According to r2SCAN meta-GGA, CoMn2Si in Pmmm has a permittivity at 633 nm (ε1) of 9.6 and a permittivity at 633 nm (ε2) of 18.
At the r2SCAN meta-GGA level, Sc2ZrCu9 in R-3m shows an interband ε2 (3 eV) of 10 and an interband ε2 (5 eV) of 6.8.